DFT results

Crystal; Symmetry; Method; Result
La₂YZn₂Ga₂; R3̄m; r2SCAN; "occupation n_3d per Zn atom 9.9; mean energy of the filled zinc 3d states measured from the Fermi level -7.61 eV; occupation n_4s per Ga atom 1.2; mean energy of the filled gallium 4s states measured from the Fermi level -6.74 eV; occupation n_4p per Ga atom 2.8; mean energy of the filled gallium 4p states measured from the Fermi level -2.30 eV"
Zr₅MnSb₃; P6̄2m; r2SCAN; "occupation n_5p per Sb atom 3.6; mean energy of the filled antimony 5p states measured from the Fermi level -3.74 eV"
K2CdNiCl6; R-3m; r2SCAN+U+rVV10; "occupation n_3p per Cl atom 5.7; occupied Cl 3p band center relative to the valence band maximum -1.72 eV"
(SeBr₃)(IBr₂); P1̄; r2SCAN+rVV10; "occupation n_4p per Se atom 3.4; occupation n_5p per I atom 4.8; occupied I 5p band center relative to the valence band maximum -1.76 eV; occupation n_4p per Br atom 5.1; occupied Br 4p band center relative to the valence band maximum -2.42 eV"